Simulation summary

[ωB97X-D3(BJ)] gaseous Ge(Me-amd)2⁺, doublet, cation of: bis(N,N'-dimethylacetamidinato)germanium: shortest distance from the central germanium atom to a ligand nitrogen atom = 1.906 angstrom, longest Ge–N distance from the central atom to a ligand = 2.024 angstrom, smallest angle between two Ge–N bonds at the same Ge atom = 67 °, largest N–Ge–N bond angle = 161 °